With r²SCAN on r²SCAN+rVV10 geometries, we obtain for a Co atom (bonded to 7 C, and to Ge of the surface) of intact adsorbed CoCp(CO)2 on bare (100)-oriented germanium surface with asymmetric dimers in a primitive (2×2) pattern (adsorbate coverage of 0.78 per nm²) (remark: less sure, as electrons probably drifted into a level that the hole pulls down) a Bader charge of Co (with the core hole, counting its charge) of 0.44 e and an adsorbate's gain of Bader electrons with the core hole (which overstates the charge transfer) of 0.55. With r²SCAN on r²SCAN+rVV10 geometries, we obtain for a Co atom (bonded to 5 C and Co; one of 2 alike) of intact adsorbed dicobalt hexacarbonyl tert-butylacetylene on HfO2(-111) (monoclinic, clean surface) (adsorbate coverage of 0.76 per nm²) (remark: at best metastable, as a reacted form is lower) a Bader charge of Co (ground state) of 0.60 e, a Bader charge of Co (with the core hole, counting its charge) of 0.41 e, an adsorbate's gain of Bader electrons with the core hole (which overstates the charge transfer) of 0.15 and a range of the initial-state Co 2p3/2 shifts over the like atoms (highest less lowest) of 0.16 eV.